Calculated properties

HSE06 ΔSCF on r2SCAN+rVV10 geometries run on dehydrated a-SiO2 (strained, exposed Si sites, 1.4 free OH nm⁻²), C atom (bonded to 3 H and Si; one of 3 alike) of intact adsorbed SiMe3(OMe), at a coverage of 0.69/nm² (remark: not checked against measurements; one small patch, and a learned potential made the glass; the surface is metastable, as it has a lower form) finished: core-level C 1s binding-energy shift (relative to C bonded to 3 H and Si in gaseous SiMe3(OMe)) = 0.91 eV